Computed values

formula & functional & remark & energy of the proposed path's top relative to the gas-phase reactant [eV] \\
\hline
BH$_2$Br* → BH$_2$* + Br* on Mo(111) & r2SCAN+rVV10//rev-vdW-DF2 & the same calculation in rev-vdW-DF2 missed its lab check; no saddle, as the path falls straight to the products; a reactant or product has no intact minimum & -2.68 \\